Simulation summary

- V6InSb (Pm-3): r2SCAN+SOC N(E) within ~0.2 eV of E<sub>F</sub> 1.420 states/eV per atom
- trigonal Ag<sub>2</sub>In<sub>2</sub>Sb (No. 164): DFT-PBEsol lowest optical phonon frequency at Γ (imaginary shown as negative) 56.52 1/cm
- tetragonal Ga<sub>5</sub>P<sub>4</sub>Sb (No. 119): DFT-r2SCAN (remark: without LO-TO splitting) ω<sub>max</sub>(Γ) 374 1/cm
- tetragonal Cu<sub>4</sub>In (No. 87): r2SCAN+D4 formation enthalpy 0.02 eV/atom
- Pd4AuSn (C2/m), -0.75% uniaxial strain along [001]: DFT-PBEsol computed VBM–CBM gap 0.00 eV
- indium gallium aluminum nitride (InGaAl₂N₄) (P-42m, no. 111): DFT-r2SCAN formation enthalpy -0.98 eV/atom
- orthorhombic CdZn<sub>4</sub>S<sub>4</sub>Se (No. 44): DFT-PBEsol (remark: without LO-TO splitting) ω<sub>max</sub>(Γ) 321 1/cm
- KCuS (P63/mmc): LMBJ computed VBM–CBM gap 1.46 eV